* SiH2I adsorbed on Si-terminated MnP-type RhSi(011) (axes b < a < c) precovered with 4.4 PF3 per nm², 1.58 nm² cell: optB88-vdW//rev-vdW-DF2 (remark: the same calculation in rev-vdW-DF2 missed its lab check on clean surfaces) formation energy taking SiH4(g), HI(g) and H2(g) as reference states -0.95 eV, adsorption energy difference from the bare surface (positive if weaker) 1.28 eV
* OOH adsorbed on Ru(0001) precovered with 9.8 CO per nm², 1.02 nm² cell: rev-vdW-DF2 (remark: this method missed its lab check on clean surfaces; an adsorbed state may be short-lived) ΔE_form (ref. H2O(g) and H2(g)) 2.58 eV
* CCCH2CC(O)O* on Ir(100): r2SCAN+rVV10//rev-vdW-DF2 (remark: the same calculation in rev-vdW-DF2 missed its lab check) formation energy taking CH4(g), H2O(g) and H2(g) as reference states 6.03 eV
* P on Si's site near the interface of SiO2 on the polar faces of 4H-SiC, 2.3 Å into the amorphous SiO2 from interface 2, the C face, (000-1), of 4H-SiC against SiO2, at a site bonded to 1 C + 3 O, Fermi level at the VBM of 4H-SiC, against black P and Si: HISS (remark: one site in one model; its depth differs with its charge; not checked against measurements) formation energy for a defect charge of +1 0.02 eV
* interstitial H near the interface of HfO2/SiO2 on Si(001), 2.8 Å into the amorphous SiO2 from interface 3, the second interface of SiO2 with HfO2, bonded to 1 O at charge +1, bonded to 1 Si at charge -1, Fermi level at the VBM of Si, against H2 molecules: HISS (remark: one site in one model; its depth differs with its charge; not checked against measurements) formation energy for a defect charge of -1 1.81 eV
* AlH2(N(CH3)3) adsorbed on Al/Ru-terminated RuAl(110): optB88-vdW//rev-vdW-DF2 (remark: the same calculation in rev-vdW-DF2 missed its lab check) formation energy relative to Al(s), CH4(g), NH3(g) and H2(g) -0.81 eV
* NH adsorbed on Mo(321) precovered with 14.4 NH per nm², 1.11 nm² cell: RPBE//rev-vdW-DF2 (remark: the same calculation in rev-vdW-DF2 missed its lab check on clean surfaces; the search may have missed a lower arrangement of the layer) ΔE_form (ref. NH3(g) and H2(g)) 0.04 eV, adsorption energy difference from the bare surface (positive if weaker) 0.94 eV
* O interstitial (O_i) near the interface, o-Hf0.5Zr0.5O2(100) on a-SiO2, 1.6 Å into the orthorhombic Hf0.5Zr0.5O2 from interface 2, bonded to 2 Hf + 1 O + 1 Zr at charge +2, bonded to 1 Hf + 2 Zr at charge -2, Fermi level at the VBM of orthorhombic Hf0.5Zr0.5O2, against O2 molecules: r2SCAN (remark: one site in one model; not checked against measurements) formation energy for a defect charge of +1 0.45 eV, formation energy for a defect charge of 0 0.81 eV
* Hf(NH2)I3 adsorbed on Hf/N-terminated HfN(100): optB88-vdW//rev-vdW-DF2 (remark: the same calculation in rev-vdW-DF2 missed its lab check) formation energy relative to Hf(s), HI(g), NH3(g) and H2(g) -9.54 eV
* SiH2I adsorbed on Ni/Si-terminated NiSi(111) precovered with 7.8 Ni per nm², 1.16 nm² cell: r2SCAN+rVV10//rev-vdW-DF2 (remark: the same calculation in rev-vdW-DF2 missed its lab check on clean surfaces; a bond is so stretched that an adsorbate may be little more than its pieces) formation energy taking SiH4(g), HI(g) and H2(g) as reference states -3.59 eV, adsorption energy difference from the bare surface (positive if weaker) -1.64 eV
* SiClN(CH3)2/ScSi(010) (Sc/Si-terminated, axis convention c < a < b): rev-vdW-DF2 (remark: this method missed its lab check; some starts fell apart, so it may be short-lived) formation energy, gas references CH4, NH3, SiH4, HCl and H2 -0.47 eV
* CoCl adsorbed on Al/Co-terminated CoAl(110) precovered with 3.3 CH3CH(CH2)CH3 per nm², 0.91 nm² cell: RPBE//rev-vdW-DF2 (remark: the same calculation in rev-vdW-DF2 missed its lab check on clean surfaces) formation energy relative to Co(s), HCl(g) and H2(g) -0.70 eV
* O_i in a-In-Zn-O (In:Zn = 1:1), at a site where it rests at charge 0 as a peroxide ion, with O bonded to In at 2.19 Å, In at 2.23 Å, In at 2.30 Å, and O bonded to Zn at 1.99 Å, In at 2.27 Å, Fermi level at the conduction band minimum, against ½O2: r2SCAN (remark: a learned potential made the glass; not checked against measurements, and a related check on crystals missed; one site in one model; includes a lasting rearrangement of the glass) energy of formation for charge state -2 -0.36 eV
* interstitial H near the SiO2/Si0.5Ge0.5(001) interface, with the Si0.5Ge0.5 strained to Si, 5.4 Å into the amorphous SiO2 from interface 1, bonded to 1 O at charge +1, bonded to 1 Si at charge -1, Fermi level at the VBM of Si0.5Ge0.5, against H2 molecules: r2SCAN (remark: one site in one model; not checked against measurements) formation energy for a defect charge of 0 2.25 eV
* SiH2CH3/Si-terminated Mo3Si(110) with an C precoverage of 11.1 nm⁻², slab area 1.35 × 10⁻¹⁴ cm² per cell: rev-vdW-DF2 (remark: this method missed its lab check on clean surfaces; the surface itself rearranges; the layer rearranges into a lower form than its reference; may include a further rebuilding of the surface) formation energy taking CH4(g), SiH4(g) and H2(g) as reference states -0.46 eV, adsorption energy difference from the bare surface (positive if weaker) 0.61 eV
* Cu(cyclo[CCHCHCHCH])(P(CH3)3) adsorbed on Al/Cu-terminated η2-CuAl(001) (axes b < c < a): optB88-vdW//rev-vdW-DF2 (remark: the same calculation in rev-vdW-DF2 missed its lab check) formation energy relative to Cu(s), CH4(g), PH3(g) and H2(g) 5.35 eV
* Cu_Ga near the a-Al2O3/a-InGa3Zn2O8 interface, 0.4 Å into the amorphous InGa3Zn2O8 from interface 1, at a site bonded to 4 O, Fermi level at the VBM of amorphous InGa3Zn2O8, against fcc Cu and α-Ga: HSE06 (remark: one site in one model; not converged with the cell's size; a hybrid's energy for a metal is a doubtful reference; not checked against measurements) formation energy for a defect charge of -2 8.66 eV
* Mo(CH3NCH2)(N(CH3)2) adsorbed on Mo/Si-terminated tetragonal MoSi2(110): r2SCAN+rVV10//rev-vdW-DF2 (remark: the same calculation in rev-vdW-DF2 missed its lab check) formation energy relative to Mo(s), CH4(g), NH3(g) and H2(g) 3.21 eV
* RuCl2 adsorbed on the Ru/Si-terminated (110) facet of RuSi with CsCl-type structure at an Si precoverage of 14.4 per nm², slab area 0.97 × 10⁻¹⁴ cm² per cell: RPBE//rev-vdW-DF2 (remark: the same calculation in rev-vdW-DF2 missed its lab check on clean surfaces; the surface itself rearranges; an adsorbed state may be short-lived) formation energy relative to Ru(s), HCl(g) and H2(g) -1.57 eV, adsorption energy difference from the bare surface (positive if weaker) -1.24 eV
* SiHI2 adsorbate on the CoSi(100) slab with mixed Co–Si termination and a pre-existing Cl adlayer of 8.5 atoms/nm², slab area 1.17 × 10⁻¹⁴ cm² per cell: RPBE//rev-vdW-DF2 (remark: the same calculation in rev-vdW-DF2 missed its lab check on clean surfaces; the surface itself rearranges; the layer rearranges into a higher form than its reference, and a lower one may exist) formation energy taking HI(g), SiH4(g) and H2(g) as reference states 1.43 eV, adsorption energy difference from the bare surface (positive if weaker) 3.91 eV
* interstitial oxygen near the GeO2/Ge(001) heterointerface, 7.6 Å into the Ge from interface 1, bonded to 2 Ge at charge 0, Fermi level at the VBM of Ge, against O2 molecules: HISS (remark: one site in one model; not converged with the cell's size; not checked against measurements) formation energy for a defect charge of 0 -1.49 eV
* CHCHCCHC/HfSi(210) adsorption system (Si-terminated surface, crystal axes chosen so that b < c < a): RPBE//rev-vdW-DF2 (remark: the same calculation in rev-vdW-DF2 missed its lab check) ΔE_form (ref. CH4(g) and H2(g)) 7.21 eV
* H interstitial (H_i) near the interface, o-HfO2(100) on a-SiO2, 6.1 Å into the orthorhombic HfO2 from interface 2, bonded to 1 O at charge +1, bonded to 2 Hf at charge -1, Fermi level at the VBM of orthorhombic HfO2, against H2 molecules: HSE06 (remark: one site in one model; the H stays a proton, with its electrons on the stack's own atoms; not checked against measurements) formation energy for a defect charge of 0 2.79 eV
* SiH3SiH2SiH2 adsorbed on Ni-terminated δ-Ni2Si(100) (axes b < a < c) precovered with 2.9 CH2CHCH2 per nm², 1.05 nm² cell: rev-vdW-DF2 (remark: this method missed its lab check on clean surfaces; the layer rearranges into a higher form than its reference, and a lower one may exist; an adsorbate has partly split) ΔE_form (ref. SiH4(g) and H2(g)) -1.81 eV, adsorption energy difference from the bare surface (positive if weaker) 1.93 eV
* CHNH(ads) on Ni2Al3(10-11) with Al termination: rev-vdW-DF2 (remark: this method missed its lab check) formation energy taking CH4(g), NH3(g) and H2(g) as reference states 0.12 eV
* interstitial O near the interface of SiO2 on the polar faces of GaN, 0.2 Å into the GaN from interface 1, the Ga face, (0001), of GaN against SiO2, bonded to 4 Ga at charge +2, bonded to 3 Ga at charge -2, Fermi level at the VBM of GaN, against O2 molecules: HSE06 (remark: one site in one model; includes a wider rearrangement of the stack; the defect moves or rebonds away from this site; its depth differs with its charge; not checked against measurements) formation energy for a defect charge of +2 -2.12 eV, formation energy for a defect charge of +1 -1.13 eV
* V_Ge near the interface of HfO2/SiO2 on Si0.5Ge0.5(001) strained to Si, 1.7 Å into the Si0.5Ge0.5 from interface 1, the upper (001) face of Si0.5Ge0.5 against SiO2, at a site bonded to 4 Si, Fermi level at the VBM of Si0.5Ge0.5, against Ge: HSE06 (remark: one site in one model; a nearby site is lower; a lower state of another sort isn't counted; includes a wider rearrangement of the stack; not converged with the cell's size; not checked against measurements) formation energy for a defect charge of -2 4.00 eV
* SiH2Cl adsorbed on Si-terminated TaSi2(10-12) precovered with 3.9 N(CH3)2 per nm², 1.53 nm² cell: optB88-vdW//rev-vdW-DF2 (remark: the same calculation in rev-vdW-DF2 missed its lab check on clean surfaces; the layer rearranges into a higher form than its reference, and a lower one may exist) formation energy taking SiH4(g), HCl(g) and H2(g) as reference states -1.10 eV, adsorption energy difference from the bare surface (positive if weaker) 0.48 eV
* S_O near the amorphous HfO2/MoS2 monolayer heterointerface, 0.9 Å into the amorphous HfO2 from interface 2, at a site bonded to 3 Hf, Fermi level at the VBM of monolayer MoS2, against orthorhombic S8 and O2 molecules: r2SCAN+rVV10 (remark: one site in one model; a nearby site is lower; a lower state of another sort isn't counted; includes a wider rearrangement of the stack; not checked against measurements) formation energy for a defect charge of +2 0.37 eV
* TiF/Al-terminated Al3Ti(110) with an C precoverage of 10.7 nm⁻², slab area 1.4 × 10⁻¹⁴ cm² per cell: optB88-vdW//rev-vdW-DF2 (remark: the same calculation in rev-vdW-DF2 missed its lab check on clean surfaces; the surface itself rearranges; the layer has a lower arrangement that the search missed; may include a further rebuilding of the surface) formation energy relative to Ti(s), HF(g) and H2(g) -3.96 eV
* V_Ga near the Al2SiO5/(0001)-oriented GaN interface, interface 1 between Ga-polar GaN (0001) and Al2SiO5, 6.1 Å into the GaN, site with 4 N bonds, εF at VBM of GaN, α-Ga reference: HISS (remark: one site in one model; the defect moves or rebonds away from this site; a hybrid's energy for a metal is a doubtful reference; not checked against measurements) formation energy for a defect charge of +2 5.06 eV